DFT results

Calculations on the neutral In vacancy (VIn) (next to 2 As and 2 P) in In$_{4}$GaP$_{4}$As (I$\bar{4}$m2, no. 119) (relative to the pure elements, supercell of 30 atoms) with PET-OMat-S (machine-learned potential) yield a formation energy E$_{f}$ of 2.33 eV. With PET-OMAD-S (machine-learned potential), we obtain for the neutral Rh vacancy (VRh) (4-fold site) in Rh$_{5}$PdSe$_{8}$ (I$\bar{4}$m2, no. 119) (relative to the pure elements, supercell of 28 atoms) a formation energy E$_{f}$ of 0.62 eV. Calculations on a neutral Cu antisite on the Al site (CuAl) (next to 6 Al, 3 Co and 3 Cu) in CoCuAl$_{4}$ (P3m1, no. 156) (relative to the pure elements, supercell of 24 atoms) with PBEsol yield a formation energy E$_{f}$ of 0.57 eV. Calculations on the neutral Pt vacancy (VPt) in D019 Co$_{3}$Pt (24-atom simulation cell, Pt-rich chemical potentials) with LDA (remark: doubtful: it includes the strain energy of another functional's geometry) yield a formation energy E$_{f}$ of 3.29 eV. Calculations on the neutral N vacancy (VN) in U$_{2}$N$_{2}$S (P$\bar{3}$m1, no. 164) (relative to the pure elements, supercell of 30 atoms) with PBEsol yield a formation energy E$_{f}$ of 3.66 eV. Calculations on a neutral Cu vacancy (next to 10 Cu and 2 Mg) in MgCu5 (R32) (24-atom cell, Mg-rich) with N12 (remark: doubtful: it includes the strain energy of another functional's geometry) yield a formation energy E$_{f}$ of 1.17 eV. Calculations on the neutral Mo vacancy (VMo) in Ti$_{2}$Mo$_{2}$C$_{3}$ (R$\bar{3}$m, no. 166) (relative to the pure elements, supercell of 28 atoms) with r2SCAN+D3(BJ)-ATM yield a formation energy E$_{f}$ of 4.29 eV. Calculations on a neutral F interstitial defect ($\mathrm{F_{i}}$) in MgPbSe$_{2}$ (P$\bar{1}$, no. 2) (relative to the pure elements, supercell of 32 atoms) with SevenNet-0 (machine-learned potential) (remark: doubtful) yield a formation energy E$_{f}$ of -2.83 eV. Calculations on a neutral In vacancy in InGaF6 (P-31c) (48-atom cell, from the pure elements) with PBEsol yield a formation energy E$_{f}$ of 13.20 eV. Calculations on a neutral K vacancy (4-fold site) in K3LiIrO4 (C2/c) (36-atom cell, from the pure elements) with r2SCAN+D3(BJ)-ATM yield a formation energy E$_{f}$ of 2.81 eV. Calculations on the neutral Bi vacancy (VBi) in Zr$_{6}$RuBi$_{2}$ (P31m, no. 157) (relative to the pure elements, supercell of 27 atoms) with r2SCAN+SOC yield a formation energy E$_{f}$ of 3.48 eV. With BLYP, we obtain for a neutral H interstitial defect ($\mathrm{H_{i}}$) in Cd$_{5}$ZnTe$_{6}$ (Pm, no. 6) (relative to the pure elements, supercell of 24 atoms) (remark: doubtful: it includes the strain energy of another functional's geometry) a formation energy E$_{f}$ of 1.92 eV. Calculations on the neutral Sc vacancy (VSc) in Ba$_{3}$Sc$_{2}$TaO$_{9}$ (P$\bar{3}$m1, no. 164) (relative to the pure elements, supercell of 30 atoms) with PBEsol yield a formation energy E$_{f}$ of 14.55 eV. Calculations on the neutral Ca vacancy (VCa) in CaAuAl (Pnma, no. 62) (relative to the pure elements, supercell of 24 atoms) with r2SCAN yield a formation energy E$_{f}$ of 2.50 eV. Calculations on a neutral Ga antisite on the Ir site (GaIr) in IrZnGa$_{4}$ (I4/mcm, no. 140) (relative to the pure elements, supercell of 24 atoms) with HSE06 (remark: doubtful: it includes the strain energy of another functional's geometry) yield a formation energy E$_{f}$ of 2.02 eV. Calculations on the neutral Se vacancy (VSe) (site 3 of 4) in SnGeSi$_{2}$Se$_{8}$ (C2, no. 5) (relative to the pure elements, supercell of 48 atoms) with HSE06 yield a formation energy E$_{f}$ of 1.68 eV.